First-principles data

When Na₂SnTeO₆ (space group P2₁/c) (temp. 600 K) is calculated with r2SCAN, the phonon thermal conductivity (κph) is 3.2 W/(m K), the κL (isotopically pure) is 3.2 W/(m K), the phonon thermal conductivity for a grain size of 100 nm is 2.8 W/(m K), the thermal diffusivity due to phonons is 0.96 mm²/s, the volumetric heat capacity at constant volume is 3.37 MJ/(m³ K) and the anharmonic phonon line width in % of frequency (heat-capacity-weighted average) is 4.5.

We ran r2SCAN with spin–orbit coupling on Ag₂CdGeTe₄ (space group I4̄) (remark: The undoped crystal's own electrons and holes change the coefficient by 10 μV/K or more up to 10¹⁸ per cm³ at 300 K, up to 10¹⁹ at 600 K and up to 10²⁰ at 900 K, and the second set's often at heavier doping and lower temperature too. Those values, of which some even have their sign reversed, hang on the gap, and on giving electrons and holes the same relaxation time. r2SCAN usually makes a gap too narrow. HSE06 gives these bands a gap of 0.61 eV) and found that its σ/τ at zero doping and T = 300 K is 0.021 ×10¹⁸ per Ω m s, its σ/τ at zero doping and T = 600 K is 0.32 ×10¹⁸ per Ω m s and its σ/τ at zero doping and T = 900 K is 1.1 ×10¹⁸ per Ω m s.

When Na₃BiMg₂O₆ (space group C2/m) (temp. 600 K) is calculated with r2SCAN, the κL along a in a single 100 nm grain is 2.9 W/(m K), the intragrain lattice thermal conductivity along b for a grain size of 100 nm is 2.8 W/(m K) and the phonon thermal conductivity in the c direction inside one 100 nm grain is 1.8 W/(m K).

We ran r2SCAN with spin–orbit coupling on conduction electrons in LaSbF₈ (space group P2₁/m) and found that its Seebeck coefficient S at T = 600 K and doping concentration 1e+18 cm⁻³ is -589 uV/K, its Seebeck coefficient S at T = 600 K and doping concentration 1e+19 cm⁻³ is -391 uV/K, its Seebeck coefficient S at T = 600 K and doping concentration 1e+20 cm⁻³ is -202 uV/K and its Seebeck coefficient S at T = 600 K and doping concentration 1e+21 cm⁻³ is -59 uV/K.